DFT results

According to Boltzmann equation in r²SCAN+U, MnBO3 [C2/c] has a share of the lattice thermal conductivity that is tunnelling between modes at 300 K by the Boltzmann equation in r2SCAN+U of 2.00 % and a mean width of the phonons, as a share of their frequency, in r2SCAN+U at 300 K of 1.0 %.

At the Boltzmann equation in r²SCAN+U level, MnSiO3 [P21/c] shows a share of the lattice thermal conductivity that is tunnelling between modes at 300 K by the Boltzmann equation in r2SCAN+U of 17.86 % and a mean width of the phonons, as a share of their frequency, at 300 K by the Boltzmann equation in r2SCAN+U of 2.40 %.

At the Boltzmann equation in r²SCAN+U level, NiGeO3 [R-3] shows a share of the lattice thermal conductivity that is tunnelling between modes at 300 K by the Boltzmann equation in r2SCAN+U of 1.64 % and a mean width of the phonons, as a share of their frequency, at 300 K by the Boltzmann equation in r2SCAN+U of 1.24 %.

According to Boltzmann equation in r²SCAN+U, Pr2NiZrO6 [P21/c] has a share of the lattice thermal conductivity that is tunnelling between modes at 300 K by the Boltzmann equation in r2SCAN+U of 10.00 % and a mean width of the phonons, as a share of their frequency, in r2SCAN+U at 300 K of 2.6 %.

According to Boltzmann equation in r²SCAN+U, Cu2CoSiO5 [C2/m] has a share of the lattice thermal conductivity that is tunnelling between modes at 300 K by the Boltzmann equation in r2SCAN+U of 12.65 % and a mean width of the phonons, as a share of their frequency, at 300 K by the Boltzmann equation in r2SCAN+U of 3.97 %.

At the Boltzmann equation in r²SCAN+U level, BiMnVO5 [P-1] shows a share of the lattice thermal conductivity that is tunnelling between modes at 300 K by the Boltzmann equation in r2SCAN+U of 9.77 % and a mean width of the phonons, as a share of their frequency, at 300 K by the Boltzmann equation in r2SCAN+U of 2.99 %.

At the Boltzmann equation in r²SCAN+U level, Ca2TaMoO6 [P21/m] shows a share of the lattice thermal conductivity that is tunnelling between modes at 300 K by the Boltzmann equation in r2SCAN+U of 9.37 % and a mean width of the phonons, as a share of their frequency, at 300 K by the Boltzmann equation in r2SCAN+U of 1.83 %.

According to Boltzmann equation in r²SCAN+U, LaBi3Ni4O12 [P1] has a share of the lattice thermal conductivity that is tunnelling between modes at 300 K by the Boltzmann equation in r2SCAN+U of 20.49 % and a mean width of the phonons, as a share of their frequency, at 300 K by the Boltzmann equation in r2SCAN+U of 2.86 %.

According to Boltzmann equation in r²SCAN+U, Sr4Cu2O7 [P21/c] has a share of the lattice thermal conductivity that is tunnelling between modes at 300 K by the Boltzmann equation in r2SCAN+U of 10.40 %, a ratio of the best direction's lattice thermal conductivity to the worst's at 300 K by the Boltzmann equation in r2SCAN+U of 1.34, a lattice thermal conductivity in its worst direction at 300 K by the Boltzmann equation in r2SCAN+U of 3.31 W/(m K), a mean width of the phonons, as a share of their frequency, at 300 K by the Boltzmann equation in r2SCAN+U of 2.88 % and a mean lattice thermal conductivity at 300 K by the Boltzmann equation in r2SCAN+U of 3.77 W/(m K).

At the Boltzmann equation in r²SCAN+U level, delafossite CuFeO2 shows a share of the lattice thermal conductivity that is tunnelling between modes at 300 K by the Boltzmann equation in r2SCAN+U of 1.00 % and a mean width of the phonons, as a share of their frequency, at 300 K by the Boltzmann equation in r2SCAN+U of 1.90 %.

At the Boltzmann equation in r²SCAN+U level, Mg3NiO4 [Pm-3m] shows a share of the lattice thermal conductivity that is tunnelling between modes at 300 K by the Boltzmann equation in r2SCAN+U of 2.00 % and a mean width of the phonons, as a share of their frequency, at 300 K by the Boltzmann equation in r2SCAN+U of 0.90 %.

According to Boltzmann equation in r²SCAN+U, ferropseudobrookite (FeTi2O5) has a share of the lattice thermal conductivity that is tunnelling between modes at 300 K by the Boltzmann equation in r2SCAN+U of 8.00 % and a mean width of the phonons, as a share of their frequency, in r2SCAN+U at 300 K of 3.1 %.

According to Boltzmann equation in r²SCAN+U, ZnNi4O5 [C2/m] has a share of the lattice thermal conductivity that is tunnelling between modes at 300 K by the Boltzmann equation in r2SCAN+U of 3.20 % and a mean width of the phonons, as a share of their frequency, at 300 K by the Boltzmann equation in r2SCAN+U of 2.12 %.

According to Boltzmann equation in r²SCAN+U, SrBiFeTiO6 [R3] has a share of the lattice thermal conductivity that is tunnelling between modes at 300 K by the Boltzmann equation in r2SCAN+U of 18.87 % and a mean width of the phonons, as a share of their frequency, in r2SCAN+U at 300 K of 4.0 %.

At the Boltzmann equation in r²SCAN+U level, BaHo2NiO5 [Immm] shows a share of the lattice thermal conductivity that is tunnelling between modes at 300 K by the Boltzmann equation in r2SCAN+U of 13.00 % and a mean width of the phonons, as a share of their frequency, at 300 K by the Boltzmann equation in r2SCAN+U of 4.50 %.

At the Boltzmann equation in r²SCAN+U+rVV10 level, Föppl-structure Li2O2 shows a share of the lattice thermal conductivity that is tunnelling between modes at 300 K by the Boltzmann equation in r2SCAN+U of 6.82 %, a lattice thermal conductivity in its worst direction at 300 K by the Boltzmann equation in r2SCAN+U of 6.24 W/(m K), a ratio of the best direction's lattice thermal conductivity to the worst's at 300 K by the Boltzmann equation in r2SCAN+U of 1.35, a mean width of the phonons, as a share of their frequency, at 300 K by the Boltzmann equation in r2SCAN+U of 3.60 % and a mean lattice thermal conductivity in r2SCAN+U with dispersion forces at 300 K of 7.68 W/(m K).

According to Boltzmann equation in r²SCAN+U, CdNi2O4 [I41/amd] has a share of the lattice thermal conductivity that is tunnelling between modes at 300 K by the Boltzmann equation in r2SCAN+U of 5.19 % and a mean width of the phonons, as a share of their frequency, in r2SCAN+U at 300 K of 1.7 %.

At the Boltzmann equation in r²SCAN+U+rVV10 level, MgMnCl4 [R-3m] shows a share of the lattice thermal conductivity that is tunnelling between modes at 300 K by the Boltzmann equation in r2SCAN+U of 3.60 % and a mean width of the phonons, as a share of their frequency, at 300 K by the Boltzmann equation in r2SCAN+U of 2.75 %.

According to Boltzmann equation in r²SCAN+U, BaNiF4 [Cmc21] has a share of the lattice thermal conductivity that is tunnelling between modes at 300 K by the Boltzmann equation in r2SCAN+U of 24.26 % and a mean width of the phonons, as a share of their frequency, at 300 K by the Boltzmann equation in r2SCAN+U of 6.84 %.

According to Boltzmann equation in r²SCAN+U, BaCr2O4 [Pmmn] has a share of the lattice thermal conductivity that is tunnelling between modes at 300 K by the Boltzmann equation in r2SCAN+U of 2.59 % and a mean width of the phonons, as a share of their frequency, at 300 K by the Boltzmann equation in r2SCAN+U of 0.78 %.

At the Boltzmann equation in r²SCAN+U level, MnV2O5 [Cmcm] shows a share of the lattice thermal conductivity that is tunnelling between modes at 300 K by the Boltzmann equation in r2SCAN+U of 4.97 % and a mean width of the phonons, as a share of their frequency, at 300 K by the Boltzmann equation in r2SCAN+U of 2.33 %.

At the Boltzmann equation in r²SCAN+U level, MgMo2O4 [Fd-3m] shows a share of the lattice thermal conductivity that is tunnelling between modes at 300 K by the Boltzmann equation in r2SCAN+U of 1.63 % and a mean width of the phonons, as a share of their frequency, at 300 K by the Boltzmann equation in r2SCAN+U of 0.50 %.

At the Boltzmann equation in r²SCAN+U level, SrNi2(PO4)2 [P-1] shows a share of the lattice thermal conductivity that is tunnelling between modes at 300 K by the Boltzmann equation in r2SCAN+U of 16.25 % and a mean width of the phonons, as a share of their frequency, at 300 K by the Boltzmann equation in r2SCAN+U of 2.93 %.

At the Boltzmann equation in r²SCAN+U level, ZrWO4 [I41/amd] shows a share of the lattice thermal conductivity that is tunnelling between modes at 300 K by the Boltzmann equation in r2SCAN+U of 7.70 % and a mean width of the phonons, as a share of their frequency, in r2SCAN+U at 300 K of 2.4 %.

At the Boltzmann equation in r²SCAN+U level, Cu11Mn13O32 [C2/m] shows a share of the lattice thermal conductivity that is tunnelling between modes at 300 K by the Boltzmann equation in r2SCAN+U of 15.00 % and a mean width of the phonons, as a share of their frequency, at 300 K by the Boltzmann equation in r2SCAN+U of 2.09 %.

At the Boltzmann equation in r²SCAN+U level, MgV5O10 [P1] shows a share of the lattice thermal conductivity that is tunnelling between modes at 300 K by the Boltzmann equation in r2SCAN+U of 19.51 % and a mean width of the phonons, as a share of their frequency, in r2SCAN+U at 300 K of 4.2 %.

According to Boltzmann equation in r²SCAN+U, K2Cu3Ge5O14 [P-1] has a share of the lattice thermal conductivity that is tunnelling between modes at 300 K by the Boltzmann equation in r2SCAN+U of 21.05 % and a mean width of the phonons, as a share of their frequency, at 300 K by the Boltzmann equation in r2SCAN+U of 3.33 %.

At the Boltzmann equation in r²SCAN+U level, K2NiO2 [I4/mmm] shows a share of the lattice thermal conductivity that is tunnelling between modes at 300 K by the Boltzmann equation in r2SCAN+U of 4.98 % and a mean width of the phonons, as a share of their frequency, at 300 K by the Boltzmann equation in r2SCAN+U of 3.86 %.

At the Boltzmann equation in r²SCAN+U level, Ni11NbO8(BO3)4 [C2/c] shows a share of the lattice thermal conductivity that is tunnelling between modes at 300 K by the Boltzmann equation in r2SCAN+U of 8.26 % and a mean width of the phonons, as a share of their frequency, in r2SCAN+U at 300 K of 1.4 %.

At the Boltzmann equation in r²SCAN+U level, Ni2MnTi3(AsO4)6 [R3] shows a share of the lattice thermal conductivity that is tunnelling between modes at 300 K by the Boltzmann equation in r2SCAN+U of 45.18 % and a mean width of the phonons, as a share of their frequency, at 300 K by the Boltzmann equation in r2SCAN+U of 4.11 %.

According to Boltzmann equation in r²SCAN+U, wolframite-type NiWO4 has a share of the lattice thermal conductivity that is tunnelling between modes at 300 K by the Boltzmann equation in r2SCAN+U of 3.00 % and a mean width of the phonons, as a share of their frequency, at 300 K by the Boltzmann equation in r2SCAN+U of 1.60 %.

According to Boltzmann equation in r²SCAN+U, Li2BiNi3O8 [R-3] has a share of the lattice thermal conductivity that is tunnelling between modes at 300 K by the Boltzmann equation in r2SCAN+U of 3.06 % and a mean width of the phonons, as a share of their frequency, in r2SCAN+U at 300 K of 1.3 %.